monoclinic Zr$_{3}$Th$_{3}$CN$_{5}$ (Cm) was studied in r2SCAN, where its bulk modulus equals 205 GPa. Within r2SCAN, orthorhombic Mn-Fe-Os compound MnFeOs$_{3}$ (Cmcm) is found to have a bulk modulus of 277 GPa. Within r2SCAN, orthorhombic hafnium niobium gallium germanide (Hf$_{3}$NbGaGe$_{7}$) (Imm2) is found to have a bulk modulus of 127 GPa. Within r2SCAN, rhombohedral potassium sodium magnesium hydride (KNaMg$_{2}$H$_{6}$) (R32) is found to have a bulk modulus of 38 GPa. CsK3Sn2Cl8 (P1) was studied in r2SCAN, where its bulk modulus equals 13 GPa. Within r2SCAN, orthorhombic sodium indium oxide (Na$_{3}$InO$_{3}$) (Pnma) is found to have a bulk modulus of 45 GPa. Within PBEsol, hexagonal nickel tantalum silicide (Ni$_{2}$TaSi) (P6$_{3}$/mmc) is found to have a bulk modulus of 238 GPa. tetragonal barium tin oxide (Ba$_{3}$SnO$_{5}$) (P4/mmm) was studied in r2SCAN, where its bulk modulus equals 100 GPa. Ba2LaCu4Au (R-3m) was studied in r2SCAN, where its bulk modulus equals 45 GPa. monoclinic CdTl$_{3}$Br$_{2}$Cl$_{3}$ (C2/m) was studied in r2SCAN+rVV10, where its bulk modulus equals 22 GPa. tetragonal rubidium magnesium chloride (Rb$_{2}$MgCl$_{4}$) (I4/mmm) was studied in r2SCAN+rVV10, where its bulk modulus equals 26 GPa. Within r2SCAN+rVV10, orthorhombic cadmium tin selenide (Cd$_{14}$SnSe$_{16}$) (Pma2) is found to have a bulk modulus of 45 GPa. tetragonal lithium magnesium bromide (Li$_{2}$MgBr$_{4}$) (I4/mmm) was studied in r2SCAN+rVV10, where its bulk modulus equals 29 GPa. Within r2SCAN, Sc4Mg11Si (P-6m2) is found to have a bulk modulus of 45 GPa. KY4Ge5 (Cmcm) was studied in PBEsol, where its bulk modulus equals 46 GPa. monoclinic scandium titanium nitride (ScTi$_{4}$N$_{4}$) (C2/m) was studied in r2SCAN, where its bulk modulus equals 220 GPa.